| crystal | symmetry | case | theory | remark | M_tot per cell [μB] | largest local spin magnetic moment μ_spin [μB] |
|---|---|---|---|---|---|---|
| BaSrTi2O6 | P4mm | neutral Ti vacancy (6-fold site), 30-atom cell | RPBE | doubtful: the moment doesn't fit the electron count, so bands are partly filled on this k-mesh | 3.875 | 0.531 |